compound, symmetry, functional, bulk modulus B [GPa]
PdNi3Si2, P4mm, GGA-PBEsol, 207
Pd2Cu3, C2/m, MACE-MPA-0 (machine-learned potential), 143
BaLa, Cmmm, HSE06 hybrid DFT, 16
CdMg2SO2, Cm, GGA-PBEsol, 81